DFT results

Calculations on Mn₆Ir₂N (I4/mmm, tetragonal) with r²SCAN yield a theoretical band gap of 0.00 eV.

With GW (G0W0 from HSE06), we obtain for Li₃LaSb₂ (P3̄m1, trigonal) (start: HSE06) a theoretical band gap of 0.55 eV.